First-principles data

SnSi2Ge3 [P3m1], (0001) biaxial strain, ε = -1%
functional: DFT (PBEsol)
lattice constant a: 4.008 Å
lattice constant c: 10.02 Å
density: 4.678 g/cm³
mean distance to the nearest neighbour: 2.441 Å
shortest distance from Si to its first shell of neighbours: 2.406 Å
longest distance from Si to its first shell of neighbours: 2.593 Å

Mg3Hg2O5 [I4/mmm]
functional: TASK
density of states within about 0.2 eV of the Fermi level: 0.075 states/eV per atom

Y4Te3Se3S [C2]
functional: r2SCAN meta-GGA
formation energy: -1.88 eV/atom

NiO2F2 [P-1]
functional: LDA+U
calculated band gap: 0.98 eV

ThOHI [R-3m]
functional: r2SCAN+D3(BJ)
lattice constant a: 3.992 Å
lattice constant c: 34.50 Å
density: 7.865 g/cm³
mean distance to the nearest neighbour: 2.534 Å

CaCdF2Cl2 [P2/m]
functional: rVV10
formation energy: -2.58 eV/atom

HfWTi2Si4 [Pm]
functional: PET-OMat-S (machine-learned potential)
shear modulus (Hill average): 95.40 GPa
Young's modulus (Hill average): 239.8 GPa
Poisson's ratio (Hill average): 0.257
longitudinal speed of sound in a polycrystal: 6.112 km/s
transverse speed of sound in a polycrystal: 3.497 km/s
elastic Debye temperature: 467.2 K

AlGa3Se4F4 [P3m1]
functional: HSE06+D3(BJ)
calculated band gap: 3.84 eV

NaGaIn2F6 [R-3m]
functional: DFT-LDA
formation energy: -2.56 eV/atom

K2Ag2Cd2SeS3 [P1]
functional: r2SCAN meta-GGA
static dielectric constant: 9.4

Cs2P2SO5 [Imm2], -2% biaxial strain in the (001) plane
functional: r2SCAN meta-GGA
lattice constant a: 6.661 Å
lattice constant b: 8.375 Å
lattice constant c: 8.315 Å
density: 3.149 g/cm³
mean distance to the nearest neighbour: 1.937 Å
shortest distance from S to its first shell of neighbours: 2.137 Å

Ti4CuInN2 [P-6m2]
functional: optPBE-vdW
density of states within about 0.2 eV of the Fermi level: 0.673 states/eV per atom

Ca2ScAg3 [P4/mmm]
functional: DFT (PBEsol)
lowest optical phonon at the zone centre (negative if imaginary): 58.92 cm⁻¹
resistivity from phonons at 300 K (in the basal plane): 14.34 μΩ cm
resistivity from phonons at 300 K (along c): 21.95 μΩ cm
electron-phonon coupling constant λ: 0.302
electrons' mean free path at 300 K: 7.511 nm

Lu2O2Te [P-3m1], (10-10) biaxial strain, ε = +0.5%
functional: PET-OMat-S (machine-learned potential)
remark: without LO-TO splitting
highest zone-center phonon: 459 cm-1

CsNaPbF6 [P312]
functional: HSE06 hybrid DFT
calculated band gap: 5.75 eV

AgLi4NBr2 [R-3m]
functional: DFT-LDA
remark: doubtful: it includes the strain energy of another functional's geometry
formation energy: -0.84 eV/atom

Li2IBr [I-42d]
functional: vdW-DF-cx
hole mass (harmonic mean over directions): 1.504 m_e
shear modulus (Hill average): 4.64 GPa
Young's modulus (Hill average): 12.75 GPa
elastic constant C11: 20.24 GPa
elastic constant C12: 15.17 GPa
elastic constant C13: 15.29 GPa

Ga2Al2B3Sb7 [I-4m2]
functional: DFT (PBEsol)
lowest optical phonon at the zone centre (negative if imaginary): 37.43 cm⁻¹
mean lattice thermal conductivity at 300 K: 21.59 W/(m K)
lattice thermal conductivity across the c axis at 300 K: 26.40 W/(m K)
mean lattice thermal conductivity at 300 K with a single isotope of each element: 22.41 W/(m K)

Co2Ni3Ag [P4/mmm]
functional: EAM (force field)
remark: without LO-TO splitting
highest zone-center phonon: 296 cm-1

Na3LiSr2O4 [Cm], (100) biaxial strain, ε = -1%
functional: r2SCAN meta-GGA
static dielectric constant: 11.0

Ba2AuP [Fm-3m]
functional: DFT-LDA
calculated smallest direct gap: 0.725 eV

LaAuAs [P6_3/mmc]
functional: PET-MAD-S 1.6 (machine-learned potential)
formation energy: -1.12 eV/atom

Cd5S3Se2 [I-4m2], -2% uniaxial strain along [001]
functional: Stillinger-Weber (force field)
energy relative to the unstrained cell: 2.563 meV/atom
uniaxial stress, positive in tension: -1.568 GPa

Zn2SnSiAs3P [P1]
functional: HISS+SOC
calculated band gap: 2.00 eV

Ca2LaTaO6 [R-3]
functional: vdW-DF-C09
calculated smallest direct gap: 4.010 eV

GaAsS4 [I-4]
functional: DFT-LDA
remark: doubtful: it includes the strain energy of another functional's geometry
formation energy: -0.31 eV/atom

SC16 GaAs
functional: DFT-LDA
remark: doubtful: it includes the strain energy of another functional's geometry
formation energy: -0.21 eV/atom
observed: GaAs (F-43m): formation enthalpy -71 kJ/mol (298 K)

LaLuCu2O2Se2 [P4mm], +2% biaxial strain in the (100) plane, other dimensions held
functional: r2SCAN meta-GGA
lowest optical phonon at the zone centre (negative if imaginary): 34.01 cm⁻¹

Au2HgGeS2Se2 [C2]
functional: DFT (PBEsol)
remark: doubtful
mean electronic relative permittivity: 10.56
long-wavelength refractive index (mean over directions): 3.249

Y2NBi [P4/nmm]
functional: rMS-RPBEl
density of states within about 0.2 eV of the Fermi level: 0.084 states/eV per atom

AsSeCl [P3m1], 4 GPa
functional: HSE06+D3
lattice constant a: 3.620 Å
lattice constant c: 5.710 Å
density: 4.852 g/cm³
mean distance to the nearest neighbour: 2.582 Å
shortest distance from Se to its first shell of neighbours: 2.537 Å
longest distance from Se to its first shell of neighbours: 2.537 Å

BaCaAu2 [P4/mmm]
functional: DFT (PBEsol)
formation energy: -0.69 eV/atom